Crystal; Space group; Case; Theory; Isotropic ¹⁴N hfcc [MHz]; Dipolar hyperfine coupling T of ¹⁴N (A∥ = A_iso + 2T) [MHz]; ¹⁴N nuclear quadrupole coupling constant [MHz]; Quadrupolar asymmetry parameter ηQ; Spin density integrated over the atom's Voronoi cell [electrons]; s-orbital spin population in the atom's PAW sphere [electrons]
β-Si3N4; P63/m; N on Si's site, charge +2, spin 1/2, about Cs symmetry, nucleus: N with 3 Si at 1.72 to 1.73 Å, 2.8 Å from the atom with the most spin, mean of 2 alike; HSE06; 1.44; 1.16; -2.29; 0.09; 0.016; 0.001